First-principles data

r2SCAN+rVV10 predicts that the reaction GeH3Cl(g) → GeH3* + Cl* (dissociative adsorption) at the two atoms of one dimer (bare Si and bare Si) on (2×1)-reconstructed Si(001) slab with the remaining surface sites capped by H atoms (2.36 nm² cell) (remark: its k-points omit Γ, so the gap may be too wide) has a vacuum-aligned highest occupied eigenvalue of the initial slab of -5.15 eV and a lowest unoccupied eigenvalue of the slab prior to the step (E_vac = 0) of -3.98 eV.

r2SCAN+rVV10 predicts that the etch step (*NH)(*O)2SiF + HF(g) + H2O(g) → (*NH)(*O)SiF2 + *OH + H2O(g) (HF breaking the Si-O back bond, with H2O as the proton's relay; NH in place of one of the site's O neighbours) on α-cristobalite SiO₂(101) surface with 4.9 single silanols/nm² (1.63 nm² cell) has a pre-reaction highest occupied energy level of the slab with respect to vacuum of -7.45 eV, a vacuum-referenced lowest unoccupied eigenvalue of the slab prior to the step of -1.46 eV, a highest occupied orbital energy ε_HOMO of the slab relative to E_vac (post-step, any volatile product removed) of -7.60 eV and a position of the slab's lowest empty electronic level after the step and loss of any gaseous product (vacuum level set to zero) of -1.53 eV.